Simulation summary

## Mo$_{2}$O$_{2}$BrCl$_{7}$ [#1]
LDA results
remark: doubtful: it includes the strain energy of another functional's geometry
mixing energy relative to MoOCl$_{4}$ and MoOBr$_{4}$ in the I4 structure: 1.123 meV atom⁻¹